DFT results

Crystal	Case	Functional	Remark	Stable charge state across the 4H-SiC band gap [e]
C_Si defect near the polar-face SiO2/4H-SiC interface	6.4 Å from the SiO2/4H-SiC(000-1) C-face interface (interface 2), on the 4H-SiC side	HISS	one site in one model; shallow levels aren't counted	0.00